Computed values

DFT (PBE) run on TaInPCl, ultrathin sheet, +1.5% biaxial strain in its plane finished: average nearest-neighbour interatomic distance = 2.542 Å, separation of the outermost nuclei along the surface normal = 5.891 Å, minimum first-shell coordination distance d_min of P = 2.472 Å, distance from phosphorus to the furthest atom in its first coordination sphere = 2.638 Å
DFT (PBE) run on ordered AlP0.5Sb0.5 (R3m, No. 160), on the lattice of Al2PAs finished: average nearest-neighbour interatomic distance = 2.369 Å, avg. NN distance at the Sb site (4 neighbors) = 2.528 Å
DFT (PBEsol) run on HfTiN2 (P-6m2), +2% uniaxial strain along [1-100], other dimensions held finished: average nearest-neighbour interatomic distance = 2.173 Å, minimum first-shell coordination distance d_min of Hf = 2.219 Å, distance from hafnium to the furthest atom in its first coordination sphere = 2.240 Å
DFT (PBE) run on ReSSe, ultrathin sheet, on the lattice of WSSe finished: average nearest-neighbour interatomic distance = 2.443 Å, separation of the outermost nuclei along the surface normal = 3.396 Å, avg. NN distance at the Re site (6 neighbors) = 2.489 Å
DFT (PBE) run on HfTaSe4, sheet, -1% biaxial strain in its plane finished: average nearest-neighbour interatomic distance = 2.624 Å, separation of the outermost nuclei along the surface normal = 3.293 Å, minimum first-shell coordination distance d_min of Se = 2.613 Å, distance from selenium to the furthest atom in its first coordination sphere = 2.667 Å
DFT (PBEsol) run on HfSTe, ultrathin sheet, +1.2% biaxial strain in its plane finished: average nearest-neighbour interatomic distance = 2.643 Å, separation of the outermost nuclei along the surface normal = 3.156 Å, minimum first-shell coordination distance d_min of S = 2.524 Å, distance from sulfur to the furthest atom in its first coordination sphere = 2.524 Å
DFT (PBEsol) run on BaSnO2, ultrathin sheet finished: average nearest-neighbour interatomic distance = 2.232 Å, separation of the outermost nuclei along the surface normal = 2.470 Å, length of lattice vector a = 4.387 Å
DFT-LDA run on ordered KTa0.5Nb0.5O3 (P4/mmm, No. 123), +4.5% uniaxial strain along [100], other dimensions held finished: average nearest-neighbour interatomic distance = 2.157 Å, minimum first-shell coordination distance d_min of O = 1.976 Å, distance from oxygen to the furthest atom in its first coordination sphere = 2.065 Å
DFT (PBE) run on CuAl3 (R-3m, No. 166), +1.5% biaxial strain in the (11-20) plane, other dimensions held finished: average nearest-neighbour interatomic distance = 2.681 Å, minimum first-shell coordination distance d_min of Cu = 2.630 Å, distance from copper to the furthest atom in its first coordination sphere = 2.865 Å
rev-vdW-DF2 run on Sn5Cd3O8 (P4mm, No. 99), on the lattice of Sn5Zn3O8 finished: average nearest-neighbour interatomic distance = 2.207 Å, avg. NN distance at the Cd site (4 neighbors) = 2.205 Å
DFT (PBEsol) run on FePd3 (Pmmm, No. 47), on the lattice of FeCo3 finished: average nearest-neighbour interatomic distance = 2.420 Å, avg. NN distance at the Pd site (12 neighbors) = 2.469 Å
DFT (PBE) run on ordered In0.5Ga0.5As (P3m1, No. 156), on the lattice of InGaP2 finished: average nearest-neighbour interatomic distance = 2.457 Å, avg. NN distance at the As site (4 neighbors) = 2.487 Å
DFT (PBE) run on Mg2PCl (R3m, No. 160), +2.4% biaxial strain in the (0001) plane, other dimensions held finished: average nearest-neighbour interatomic distance = 2.506 Å, minimum first-shell coordination distance d_min of P = 2.397 Å, distance from phosphorus to the furthest atom in its first coordination sphere = 2.526 Å
rev-vdW-DF2 run on ScB3N4 (C2/m, No. 12), on the lattice of AlB3N4 finished: average nearest-neighbour interatomic distance = 1.503 Å, avg. NN distance at the Sc site (3 neighbors) = 1.984 Å
DFT (PBEsol) run on ordered Ge0.2Si0.8 (R3m, No. 160), +3% uniaxial strain along [11-20], other dimensions held finished: average nearest-neighbour interatomic distance = 2.370 Å, minimum first-shell coordination distance d_min of Si = 2.358 Å, distance from silicon to the furthest atom in its first coordination sphere = 2.416 Å
r²SCAN+rVV10 run on ordered GeSe0.5Te0.5 (P2_1/m, No. 11), +1.2% shear strain between [010] and [100] finished: average nearest-neighbour interatomic distance = 2.624 Å, minimum first-shell coordination distance d_min of Te = 2.789 Å, distance from tellurium to the furthest atom in its first coordination sphere = 3.404 Å